Relaxed structures from a DFT study of interstitial O near the interface of ZrO2/SiO2 on Si(001)

They can include metastable forms and reference structures, such as a clean host or a free molecule. Learned potentials proposed many of the starting structures, and made any amorphous part.

A periodic cell (H4O131Si122Zr33, charge -1, net moment 1 μB), relaxed in r2SCAN:
290
Lattice="10.8885 0 0 0 10.8885 0 1.0815 -0.3679 38.1182" pbc="T T T"
O 2.997 8.293 0.018
O 2.829 2.779 0.271
Si 4.008 3.905 0.314
O 8.288 8.154 0.321
Si 9.43 9.309 0.298
Si 1.975 7.079 0.38
Si 4.085 9.431 0.447
Si 1.561 1.778 0.466
Si 7.164 7.004 0.528
Si 7.486 1.836 0.579
Si 9.165 3.619 0.635
Si 0.221 8.18 1.586
Si 2.806 0.09 1.659
Si 5.656 2.822 1.696
Si 8.455 0.066 1.762
Si 8.282 5.415 1.84
Si 2.997 5.507 1.767
Si 5.605 8.236 1.792
Si 0.066 2.804 1.915
Si 4.252 1.416 3.01
Si 9.76 6.827 3.028
Si 1.507 9.564 3.033
Si 1.537 4.195 3.109
Si 7.01 9.611 3.083
Si 9.751 1.331 3.243
Si 6.904 4.137 3.201
Si 4.311 6.844 3.167
Si 5.604 0.063 4.43
Si 2.905 2.771 4.421
Si 2.884 8.226 4.437
Si 8.379 8.198 4.412
Si 0.231 -0.023 4.535
Si 8.32 2.741 4.497
Si 0.185 5.522 4.486
Si 5.615 5.5 4.576
Si 1.58 1.401 5.827
Si 6.955 1.392 5.829
Si 4.226 4.111 5.843
Si 9.709 4.122 5.821
Si 1.542 6.875 5.824
Si 7.031 6.865 5.842
Si 9.712 9.526 5.835
Si 4.261 9.575 5.805
Si 2.924 0.045 7.207
Si 8.338 0.022 7.162
Si 5.608 2.758 7.188
Si 11.077 2.753 7.18
Si 2.884 5.498 7.182
Si 8.364 5.477 7.21
Si 5.636 8.217 7.184
Si 11.067 8.186 7.212
Si 9.691 1.385 8.521
Si 1.537 4.139 8.534
Si 6.972 4.107 8.543
Si 4.271 6.833 8.536
Si 1.545 9.553 8.543
Si 7.004 9.568 8.546
Si 4.287 1.403 8.568
Si 9.717 6.832 8.58
Si 5.669 0.045 9.914
Si 11.028 -0.001 9.88
Si 8.318 2.728 9.903
Si 2.927 2.806 9.885
Si 5.623 5.467 9.915
Si 11.07 5.463 9.931
Si 2.925 8.201 9.905
Si 8.34 8.195 9.928
Si 1.536 1.4 11.117
Si 9.655 4.105 11.241
Si 4.336 9.549 11.241
Si 6.999 1.374 11.334
Si 4.292 4.119 11.32
Si 1.559 6.838 11.26
Si 6.968 6.832 11.275
Si 9.677 9.553 11.315
Si 2.949 0.106 12.443
Si 11.027 2.67 12.481
Si 8.317 5.474 12.64
Si 11.08 8.184 12.628
Si 8.297 -0.028 12.75
Si 5.651 2.742 12.713
Si 2.935 5.527 12.651
Si 5.66 8.196 12.688
Si 1.494 4.057 13.748
Si 1.653 9.617 13.766
Si 4.253 1.321 13.984
Si 9.757 1.332 13.97
Si 9.712 6.83 13.994
Si 6.992 4.123 14.084
Si 4.234 6.919 14.087
Si 6.977 9.493 14.218
Si 2.589 2.535 15.111
Si 10.917 5.192 15.14
Si 0.533 0.181 15.199
Si 8.698 2.958 15.264
Si 3.25 8.767 15.252
Si 5.063 10.41 15.301
Si 5.821 5.76 15.378
Si 8.222 7.857 15.54
O 1.534 1.397 15.624
O 9.819 4.084 15.695
O 7.031 6.774 15.78
H 0.833 5.819 16.206
O 3.011 3.386 16.412
O 8.143 2.167 16.564
O 11.163 10.206 16.555
H 5.337 -0.046 16.699
O 2.433 8.596 16.674
O 5.087 5.399 16.766
O 8.879 8.102 17.01
Si 1.251 9.33 17.554
O 6.442 3.528 17.901
Si 2.55 3.399 17.982
O 9.994 5.91 17.992
Si 7.832 2.705 18.086
O 1.032 4 18.07
Si 5.295 4.637 18.188
O 11.202 8.223 18.237
Si 9.756 7.492 18.271
O 2.629 1.885 18.492
O 9.208 3.476 18.488
O 1.971 10.259 18.634
O 3.797 4.199 18.659
Si 10.471 4.504 18.696
O 7.448 1.496 19.041
O 5.935 5.572 19.321
Si 2.071 0.75 19.498
O 9.003 7.742 19.683
O 0.575 1.239 19.886
O 6.674 10.05 19.983
O 10.715 4.75 20.243
Si 7.557 0.492 20.316
O 9.163 0.203 20.427
O 3.011 0.552 20.769
Si 6.392 5.172 20.846
O 7.829 4.474 21.009
Si 10.414 0.979 21.082
Si 9.188 7.977 21.306
O 5.301 4.115 21.441
Zr 5.945 8.791 21.353
O 4.092 8.131 21.489
O 3.232 5.686 21.646
O 6.396 6.616 21.568
O 7.124 1.133 21.715
O 10.377 8.924 21.654
O 10.022 2.362 21.881
Zr 9.684 4.41 21.882
O 2.87 3.097 22.103
O 9.31 6.542 22.095
O 7.856 8.563 22.091
Si 3.898 4.322 22.194
O 1.573 7.664 22.17
O 11.125 0.255 22.341
Si 3.065 7.163 22.291
O 5.319 10.234 22.635
Zr 3.204 0.994 22.714
O 11.296 4.756 23.132
Zr 0.754 9.19 23.191
O 2.669 9.944 23.321
Zr 7.578 6.63 23.429
Zr 6.599 0.792 23.64
O 4.872 1.866 23.588
O 1.689 1.757 23.786
O 3.879 4.534 23.849
O 6.459 4.99 23.925
O 3.464 7.196 23.92
Zr 10.476 1.503 24.027
O 8.858 4.805 23.958
O 8.441 1.926 24.086
O 5.905 7.627 24.1
Zr 1.874 3.793 24.169
Zr 4.447 9.218 24.331
Zr 10.455 5.975 24.746
O 8.815 7.403 24.807
O 11.491 7.829 24.758
O 10.791 10.605 24.81
O 6.338 10.073 24.956
Zr 7.494 3.567 25.139
Zr 5.001 5.924 25.059
O 3.871 0.215 25.324
O 11.009 3.05 25.284
O 1.429 5.45 25.429
O 6.537 1.67 25.59
Zr 4.493 2.226 25.827
O 2.672 3.079 25.947
O 3.571 8.624 26.044
O 5.572 4.019 26.071
Zr 2.064 7.253 26.206
O 6.736 6.302 26.402
O 8.762 9.732 26.47
O 3.725 5.993 26.62
O 9.945 5.943 26.666
Zr 8.468 7.551 26.871
Zr 10.609 10.427 26.905
Zr 6.864 10.468 26.907
O 7.99 3.736 27.025
O 1.568 0.797 27.085
O 9.961 1.461 27.121
O 1.348 9.129 27.107
Zr 0.977 2.705 27.233
Zr 3.191 10.382 27.164
O 4.446 1.387 27.62
O 5.109 9.772 27.698
Zr 6.531 5.005 28.013
O 7.19 8.674 27.962
O 1.825 6.807 28.233
O 10.092 7.886 28.151
O 7.207 1.1 28.253
O 10.387 3.868 28.356
Zr 8.86 2.44 28.506
O 2.236 3.785 28.471
O 4.91 3.929 28.733
Zr 3.434 5.488 28.682
O 8.159 6.069 28.675
Zr 10.089 5.834 28.885
O 5.205 6.597 28.909
O 10.587 10.335 29.037
Zr 0.858 8.545 29.198
O 2.765 9.726 29.197
Zr 5.545 1.916 29.334
Zr 5.704 8.562 29.367
O 7.267 3.422 29.543
O 11.726 1.886 29.597
O 5.432 -0.131 30.087
O 3.673 1.63 30.168
Zr 2.269 3.024 30.385
O 11.059 6.969 30.363
O 9.163 1.839 30.452
O 2.815 5.181 30.564
O 7.24 8.311 30.567
Zr 10.823 0.497 30.777
Zr 3.607 10.487 30.815
O 9.521 4.64 30.978
O 4.451 8.593 31.148
O 11.718 9.412 31.127
O 5.797 2.6 31.469
Zr 7.861 3.265 31.54
O 1.881 0.91 31.883
O 1.012 3.745 31.924
Si 7.596 8.488 32.103
Si 10.527 4.541 32.218
O 3.451 3.461 32.308
O 7.069 4.989 32.299
Zr 11.055 7.922 32.334
O 9.067 7.937 32.41
O 9.818 0.13 32.527
O 2.363 7.281 32.474
O 7.364 10.022 32.565
Si 4.776 2.672 32.716
Zr 2.463 5.255 32.652
O 7.767 1.782 32.891
O 11.141 5.872 32.89
O 6.457 7.643 33.003
O 3.163 9.905 33.008
Si 8.34 0.3 33.135
Zr 4.065 8.025 33.112
Si 2.685 0.54 33.249
O 4.194 1.206 33.16
O 4.7 5.974 33.188
Si 6.346 5.992 33.295
O 9.751 3.63 33.36
O 5.389 3.37 34.083
O 11.148 8.769 34.181
O 1.876 0.842 34.591
O 2.36 5.248 34.657
O 7.154 5.877 34.737
O 8.209 0.118 34.781
Si 9.948 3.492 34.983
O 3.398 7.669 35.065
O 11.465 2.947 35.393
O 9.224 7.507 35.532
O 3.447 2.599 35.639
O 8.767 2.561 35.568
Si 5.07 2.853 35.583
O 9.597 4.953 35.587
Si 2.415 6.519 35.634
Si 10.726 8.175 35.587
Si 1.914 2.021 35.687
Si 8.441 6.1 35.688
Si 7.769 1.295 35.772
O 6.158 1.638 35.797
O 11.807 7.056 36.035
O 10.75 9.276 36.848
O 5.398 3.858 36.857
O 2.845 5.914 37.123
O 1.824 1.317 37.17
O 7.804 6.047 37.209
O 8.098 0.799 37.292
H 5.818 9.632 37.36
H 10.78 3.714 37.463

A periodic cell (H4O131Si122Zr33, charge -2), relaxed in HSE06:
290
Lattice="10.8885 0 0 0 10.8885 0 1.0815 -0.3679 38.1182" pbc="T T T"
O 2.992 8.299 0.032
O 2.831 2.754 0.277
Si 4.007 3.881 0.343
O 8.286 8.139 0.322
Si 9.431 9.29 0.322
Si 1.978 7.078 0.4
Si 1.57 1.752 0.497
Si 4.082 9.424 0.482
Si 7.479 1.817 0.619
Si 7.162 6.995 0.55
Si 9.151 3.596 0.679
Si 0.22 8.17 1.587
Si 2.807 0.08 1.685
Si 5.651 2.811 1.71
Si 8.459 0.046 1.77
Si 2.998 5.497 1.761
Si 5.605 8.223 1.804
Si 0.072 2.787 1.923
Si 8.275 5.409 1.854
Si 4.252 1.409 3.033
Si 9.761 6.821 3.04
Si 1.503 9.552 3.048
Si 1.537 4.192 3.117
Si 7.01 9.602 3.099
Si 6.9 4.129 3.214
Si 4.31 6.83 3.177
Si 9.754 1.318 3.252
Si 5.607 0.056 4.433
Si 2.904 2.772 4.421
Si 2.886 8.217 4.433
Si 8.382 8.194 4.412
Si 0.234 -0.029 4.54
Si 8.323 2.734 4.489
Si 0.189 5.519 4.484
Si 5.617 5.496 4.581
Si 1.583 1.401 5.828
Si 6.957 1.391 5.829
Si 4.225 4.111 5.847
Si 9.71 4.12 5.816
Si 1.543 6.875 5.825
Si 7.034 6.865 5.844
Si 9.712 9.525 5.839
Si 4.261 9.571 5.805
Si 2.928 0.048 7.197
Si 8.342 0.027 7.153
Si 5.611 2.759 7.178
Si 11.08 2.757 7.169
Si 2.887 5.505 7.174
Si 8.37 5.478 7.201
Si 5.64 8.22 7.175
Si 11.072 8.188 7.204
Si 9.694 1.393 8.514
Si 1.539 4.146 8.523
Si 6.974 4.113 8.532
Si 4.273 6.84 8.531
Si 1.549 9.559 8.535
Si 7.009 9.575 8.537
Si 4.292 1.406 8.561
Si 9.723 6.836 8.572
Si 11.034 0.008 9.861
Si 5.678 0.052 9.899
Si 8.321 2.74 9.886
Si 2.934 2.818 9.863
Si 5.629 5.477 9.896
Si 11.078 5.473 9.916
Si 2.933 8.215 9.893
Si 8.346 8.205 9.909
Si 1.54 1.415 11.093
Si 9.655 4.125 11.222
Si 1.565 6.853 11.246
Si 4.347 9.563 11.233
Si 7.003 1.387 11.32
Si 4.296 4.134 11.3
Si 6.973 6.846 11.257
Si 9.682 9.566 11.295
Si 2.963 0.133 12.41
Si 11.026 2.686 12.441
Si 2.949 5.547 12.626
Si 8.326 5.504 12.616
Si 11.087 8.204 12.602
Si 8.304 -0.015 12.725
Si 5.656 2.761 12.687
Si 5.672 8.205 12.674
Si 1.494 4.076 13.703
Si 1.666 9.644 13.727
Si 9.76 1.355 13.939
Si 4.255 1.35 13.962
Si 9.716 6.863 13.982
Si 6.999 4.15 14.053
Si 4.251 6.926 14.081
Si 6.991 9.506 14.2
Si 0.547 0.213 15.141
Si 2.585 2.57 15.071
Si 10.917 5.208 15.091
Si 8.7 2.986 15.218
Si 3.264 8.79 15.2
Si 5.069 10.426 15.254
Si 5.848 5.776 15.367
Si 8.236 7.885 15.544
O 1.539 1.428 15.589
O 9.817 4.108 15.654
O 7.048 6.801 15.766
H 0.817 5.814 16.18
O 2.974 3.465 16.361
O 8.145 2.215 16.535
O 11.164 10.231 16.495
O 2.449 8.636 16.63
H 5.331 -0.043 16.659
O 5.169 5.395 16.781
O 8.868 8.117 17.038
Si 1.26 9.369 17.486
Si 2.553 3.462 17.933
O 6.454 3.5 17.974
O 10.019 5.963 18.045
Si 7.874 2.72 18.064
O 1.054 4.081 18.105
Si 5.33 4.639 18.204
O 11.223 8.272 18.198
Si 9.784 7.545 18.286
O 2.602 1.934 18.398
O 9.224 3.53 18.456
O 3.817 4.213 18.628
O 1.954 10.314 18.57
Si 10.481 4.546 18.713
O 7.598 1.488 19.023
Si 2.053 0.809 19.405
O 5.947 5.558 19.369
O 9.115 7.812 19.742
O 0.566 1.302 19.839
O 6.787 10.054 19.928
Si 7.629 0.502 20.308
O 10.661 4.725 20.279
O 9.22 0.207 20.545
O 3.01 0.645 20.666
Si 6.338 5.169 20.914
O 4.107 8.164 21.025
Si 10.498 1.009 21.102
O 7.775 4.484 21.116
Zr 5.962 8.772 21.2
Si 9.205 7.979 21.378
O 5.219 4.131 21.481
O 3.186 5.769 21.529
O 6.302 6.61 21.648
O 7.087 1.15 21.668
O 10.069 2.358 21.94
Zr 9.646 4.418 21.918
O 10.293 8.964 21.911
Si 3.16 7.314 22.036
O 1.673 7.867 22.026
O 2.759 3.212 22.127
O 9.325 6.532 22.134
O 7.814 8.485 22.085
Si 3.799 4.431 22.172
O 11.347 0.305 22.289
Zr 3 1.081 22.604
O 5.48 10.032 22.628
O 11.241 4.763 23.182
Zr 0.852 9.222 23.221
O 2.769 10.053 23.327
O 4.712 1.687 23.51
Zr 7.544 6.674 23.473
Zr 6.557 0.817 23.574
O 3.712 7.385 23.595
O 1.633 1.843 23.835
O 3.793 4.666 23.821
O 6.415 5.027 23.933
O 8.815 4.842 23.992
Zr 10.458 1.55 24.052
O 8.42 1.955 24.077
Zr 1.851 3.843 24.212
O 5.998 7.629 24.387
Zr 4.504 9.277 24.362
Zr 10.429 6.004 24.746
O 11.539 7.826 24.726
O 10.778 -0.24 24.811
O 8.828 7.393 24.854
O 6.363 10.174 24.99
Zr 7.433 3.614 25.141
Zr 4.992 5.94 25.086
O 10.978 3.05 25.339
O 6.432 1.807 25.42
O 1.406 5.477 25.44
O 3.904 0.17 25.466
Zr 4.445 2.172 25.857
O 2.657 3.088 25.96
O 3.441 8.597 25.958
O 5.503 4.046 26.079
Zr 1.994 7.233 26.303
O 6.785 6.207 26.451
O 8.765 9.685 26.531
O 3.682 6.039 26.631
O 9.979 5.952 26.685
Zr 8.471 7.491 26.908
Zr 10.599 10.429 26.907
O 7.936 3.675 27.039
Zr 6.852 10.37 26.961
O 1.57 0.77 27.096
O 9.969 1.44 27.152
O 1.296 9.101 27.162
Zr 3.154 10.314 27.197
Zr 0.965 2.675 27.258
O 4.461 1.37 27.651
O 5.063 9.668 27.705
Zr 6.528 4.95 28.037
O 7.162 8.608 27.975
O 7.192 1.058 28.202
O 10.059 7.827 28.222
O 1.818 6.795 28.305
O 10.361 3.832 28.362
Zr 8.836 2.414 28.5
O 2.212 3.766 28.489
O 4.894 3.901 28.747
Zr 3.432 5.446 28.695
O 8.165 6 28.702
Zr 10.083 5.796 28.922
O 5.194 6.552 28.927
O 10.571 10.316 29.037
Zr 11.694 8.522 29.242
O 2.72 9.721 29.247
Zr 5.535 1.877 29.346
Zr 5.68 8.5 29.394
O 0.845 1.863 29.624
O 7.244 3.361 29.551
O 5.425 -0.153 30.064
O 3.676 1.612 30.185
O 9.148 1.805 30.427
Zr 2.272 2.999 30.399
O 11.042 6.926 30.393
O 2.831 5.138 30.567
O 7.221 8.301 30.579
Zr 10.806 0.475 30.776
Zr 3.619 10.475 30.825
O 9.517 4.585 31.014
O 4.449 8.58 31.142
O 11.633 9.376 31.145
O 5.789 2.576 31.484
Zr 7.844 3.235 31.544
O 1.878 0.858 31.882
O 1.024 3.727 31.921
Si 7.595 8.469 32.112
Si 10.532 4.497 32.246
O 3.446 3.44 32.317
O 7.069 4.953 32.315
O 9.061 7.907 32.403
Zr 11.038 7.878 32.362
O 9.819 0.141 32.527
O 2.369 7.247 32.468
O 7.383 10.002 32.578
Si 4.766 2.647 32.731
Zr 2.461 5.229 32.662
O 7.774 1.764 32.874
O 11.151 5.834 32.896
O 6.46 7.62 33.004
O 3.173 9.876 32.996
Si 8.348 0.289 33.148
O 4.182 1.175 33.143
Zr 4.057 7.99 33.114
O 4.712 5.96 33.188
Si 2.679 0.504 33.253
Si 6.357 5.97 33.308
O 9.789 3.59 33.397
O 5.374 3.331 34.099
O 11.124 8.737 34.185
O 1.879 0.812 34.595
O 2.383 5.253 34.648
O 7.168 5.863 34.742
O 8.211 0.113 34.786
Si 9.967 3.461 35.022
O 3.409 7.663 35.043
O 11.483 2.911 35.426
O 9.236 7.472 35.537
O 8.78 2.53 35.58
O 3.452 2.553 35.644
Si 5.072 2.819 35.609
O 9.595 4.922 35.606
Si 2.434 6.515 35.641
Si 10.727 8.156 35.608
Si 1.925 1.972 35.717
Si 8.444 6.075 35.715
Si 7.779 1.274 35.802
O 6.17 1.612 35.798
O 11.825 7.045 36.018
O 5.397 3.82 36.874
O 10.753 9.246 36.862
O 2.866 5.932 37.122
O 1.847 1.263 37.187
O 7.804 6.037 37.224
O 8.104 0.79 37.316
H 5.815 9.631 37.398
H 10.741 3.673 37.49

A periodic cell (H4O131Si122Zr33, charge -1, net moment 1 μB), relaxed in HSE06:
290
Lattice="10.8885 0 0 0 10.8885 0 1.0815 -0.3679 38.1182" pbc="T T T"
O 2.995 8.301 0.043
O 2.828 2.764 0.307
Si 4.005 3.886 0.328
Si 9.432 9.292 0.306
Si 1.983 7.077 0.38
O 8.29 8.144 0.35
Si 1.569 1.755 0.488
Si 7.166 6.994 0.539
Si 4.088 9.429 0.466
Si 7.484 1.822 0.599
Si 9.158 3.603 0.663
Si 0.226 8.171 1.596
Si 2.814 0.083 1.686
Si 5.656 2.814 1.715
Si 8.459 0.052 1.774
Si 2.998 5.5 1.772
Si 5.608 8.228 1.803
Si 0.069 2.791 1.926
Si 8.282 5.407 1.856
Si 4.255 1.413 3.028
Si 9.763 6.822 3.036
Si 1.507 9.557 3.045
Si 1.537 4.191 3.112
Si 7.013 9.603 3.092
Si 6.902 4.134 3.213
Si 4.311 6.837 3.173
Si 9.753 1.323 3.252
Si 5.611 0.061 4.438
Si 2.907 2.773 4.429
Si 2.888 8.223 4.442
Si 8.384 8.196 4.419
Si 0.235 -0.026 4.544
Si 8.325 2.74 4.5
Si 0.189 5.52 4.491
Si 5.616 5.499 4.584
Si 1.583 1.403 5.829
Si 6.959 1.394 5.832
Si 4.227 4.114 5.848
Si 9.712 4.124 5.821
Si 1.545 6.876 5.826
Si 7.034 6.867 5.845
Si 9.715 9.527 5.84
Si 4.265 9.577 5.807
Si 8.344 0.029 7.162
Si 2.93 0.051 7.205
Si 5.613 2.762 7.187
Si 11.081 2.76 7.179
Si 2.889 5.507 7.183
Si 8.37 5.482 7.209
Si 5.641 8.223 7.183
Si 11.073 8.19 7.212
Si 9.695 1.396 8.519
Si 1.54 4.149 8.529
Si 6.975 4.115 8.537
Si 4.275 6.844 8.535
Si 1.551 9.562 8.538
Si 7.01 9.577 8.542
Si 4.292 1.409 8.565
Si 9.723 6.84 8.576
Si 11.035 0.01 9.87
Si 5.678 0.055 9.908
Si 8.322 2.742 9.897
Si 2.935 2.821 9.874
Si 5.63 5.48 9.907
Si 11.078 5.476 9.924
Si 2.934 8.218 9.902
Si 8.347 8.207 9.919
Si 1.542 1.416 11.098
Si 9.656 4.128 11.228
Si 1.566 6.856 11.25
Si 4.349 9.564 11.238
Si 7.003 1.389 11.327
Si 4.298 4.135 11.308
Si 6.974 6.849 11.265
Si 9.682 9.568 11.302
Si 2.964 0.134 12.422
Si 11.028 2.688 12.452
Si 8.326 5.504 12.63
Si 2.948 5.55 12.634
Si 11.087 8.205 12.612
Si 8.303 -0.014 12.735
Si 5.657 2.763 12.699
Si 5.673 8.208 12.685
Si 1.493 4.081 13.708
Si 1.668 9.643 13.732
Si 9.761 1.356 13.942
Si 4.256 1.351 13.971
Si 9.718 6.864 13.989
Si 6.998 4.151 14.062
Si 4.249 6.931 14.085
Si 6.991 9.509 14.21
Si 2.584 2.576 15.082
Si 10.921 5.211 15.106
Si 0.546 0.211 15.153
Si 8.7 2.983 15.233
Si 3.263 8.792 15.214
Si 5.07 10.43 15.269
Si 5.844 5.779 15.38
O 1.537 1.43 15.583
O 9.819 4.108 15.649
Si 8.238 7.887 15.557
O 7.048 6.802 15.756
H 0.824 5.819 16.192
O 2.97 3.473 16.363
O 8.147 2.207 16.538
O 11.166 10.225 16.497
O 2.445 8.631 16.634
H 5.338 -0.037 16.671
O 5.156 5.408 16.786
O 8.869 8.117 17.043
Si 1.259 9.366 17.5
Si 2.549 3.462 17.942
O 6.455 3.512 17.944
O 10.017 5.96 18.035
Si 7.868 2.723 18.07
O 1.05 4.082 18.101
Si 5.328 4.642 18.209
O 11.221 8.267 18.201
Si 9.782 7.538 18.297
O 2.601 1.931 18.388
O 9.223 3.529 18.448
O 3.817 4.212 18.63
O 1.957 10.315 18.57
Si 10.477 4.545 18.718
O 7.574 1.497 19.026
Si 2.057 0.811 19.41
O 5.951 5.558 19.367
O 9.107 7.804 19.743
O 0.57 1.305 19.835
O 6.788 10.051 19.919
Si 7.626 0.498 20.305
O 10.657 4.73 20.279
O 9.221 0.213 20.518
O 3.018 0.649 20.664
Si 6.337 5.17 20.917
O 4.108 8.161 21.003
Si 10.494 1.01 21.094
O 7.774 4.482 21.109
Zr 5.957 8.774 21.198
Si 9.199 7.978 21.383
O 5.216 4.131 21.475
O 3.183 5.768 21.517
O 6.3 6.611 21.648
O 7.093 1.139 21.669
O 10.062 2.359 21.93
Zr 9.64 4.415 21.923
O 10.291 8.966 21.9
Si 3.159 7.316 22.019
O 1.673 7.872 22.008
O 2.759 3.211 22.123
O 9.321 6.531 22.136
O 7.809 8.487 22.086
Si 3.795 4.434 22.166
O 11.336 0.304 22.284
Zr 3.011 1.081 22.607
O 5.468 10.035 22.621
O 11.239 4.762 23.177
Zr 0.852 9.219 23.212
O 2.765 10.054 23.321
O 4.718 1.695 23.514
Zr 7.539 6.674 23.475
Zr 6.559 0.813 23.577
O 3.714 7.391 23.575
O 1.634 1.839 23.826
O 3.789 4.671 23.815
O 6.414 5.024 23.932
Zr 10.457 1.545 24.044
O 8.813 4.838 23.989
O 8.418 1.955 24.073
Zr 1.85 3.841 24.206
O 5.993 7.625 24.39
Zr 4.501 9.271 24.356
Zr 10.428 6.003 24.74
O 11.539 7.822 24.716
O 10.777 10.647 24.806
O 8.826 7.392 24.853
O 6.363 10.167 24.981
Zr 7.432 3.609 25.139
Zr 4.99 5.934 25.083
O 10.978 3.045 25.331
O 6.437 1.796 25.43
O 1.403 5.473 25.435
O 3.903 0.168 25.458
Zr 4.446 2.17 25.852
O 3.435 8.593 25.949
O 2.656 3.085 25.954
O 5.502 4.041 26.074
Zr 1.988 7.229 26.298
O 6.784 6.204 26.45
O 8.762 9.684 26.526
O 3.678 6.036 26.629
O 9.98 5.952 26.682
Zr 8.468 7.49 26.904
Zr 10.596 10.428 26.899
O 7.934 3.673 27.038
Zr 6.85 10.372 26.952
O 1.568 0.769 27.093
O 9.968 1.439 27.148
Zr 0.963 2.673 27.247
O 1.291 9.098 27.156
Zr 3.152 10.312 27.187
O 4.456 1.366 27.648
O 5.061 9.665 27.694
Zr 6.527 4.949 28.036
O 7.161 8.609 27.971
O 7.189 1.055 28.202
O 10.056 7.826 28.218
O 1.808 6.788 28.3
O 10.36 3.828 28.359
Zr 8.834 2.411 28.494
O 2.21 3.761 28.486
O 4.892 3.898 28.746
Zr 3.429 5.444 28.686
O 8.167 5.996 28.7
Zr 10.086 5.793 28.909
O 5.191 6.55 28.924
O 10.57 10.314 29.034
Zr 11.693 8.521 29.232
O 2.721 9.711 29.237
Zr 5.531 1.872 29.337
Zr 5.68 8.5 29.383
O 7.241 3.358 29.549
O 0.842 1.859 29.629
O 5.416 -0.162 30.057
O 3.675 1.607 30.187
O 9.142 1.799 30.427
Zr 2.272 2.996 30.392
O 11.038 6.926 30.392
O 2.826 5.14 30.564
O 7.218 8.302 30.577
Zr 10.802 0.471 30.77
Zr 3.61 10.469 30.815
O 9.513 4.576 31.019
O 4.445 8.574 31.142
O 11.64 9.374 31.14
O 5.792 2.565 31.484
Zr 7.844 3.228 31.535
O 1.881 0.854 31.884
O 1.026 3.725 31.921
Si 7.593 8.47 32.107
Si 10.534 4.492 32.245
O 3.449 3.441 32.313
O 7.07 4.947 32.318
Zr 11.035 7.872 32.343
O 9.059 7.911 32.407
O 9.82 0.135 32.528
O 2.367 7.247 32.47
Zr 2.461 5.229 32.647
O 7.378 10.002 32.579
Si 4.767 2.645 32.725
O 7.778 1.767 32.888
O 11.149 5.832 32.895
O 6.46 7.619 33.003
O 3.181 9.876 33.001
Si 8.349 0.287 33.142
Zr 4.061 7.99 33.101
O 4.182 1.183 33.165
O 4.712 5.959 33.188
Si 2.683 0.502 33.252
Si 6.356 5.968 33.3
O 9.799 3.585 33.404
O 5.374 3.335 34.096
O 11.134 8.728 34.181
O 1.881 0.811 34.597
O 2.377 5.247 34.646
O 7.168 5.863 34.742
O 8.215 0.108 34.787
Si 9.971 3.459 35.022
O 3.415 7.661 35.05
O 11.485 2.911 35.443
O 8.79 2.528 35.598
Si 5.073 2.818 35.596
O 9.597 4.918 35.616
Si 2.437 6.513 35.625
O 9.242 7.47 35.551
Si 10.736 8.148 35.596
Si 1.927 1.973 35.71
O 3.456 2.552 35.664
Si 8.447 6.072 35.703
Si 7.781 1.274 35.79
O 6.174 1.617 35.806
O 11.834 7.047 36.037
O 5.396 3.821 36.871
O 10.753 9.246 36.858
O 2.872 5.923 37.117
O 1.848 1.263 37.189
O 7.808 6.036 37.222
O 8.097 0.784 37.314
H 5.817 9.633 37.38
H 10.764 3.696 37.488
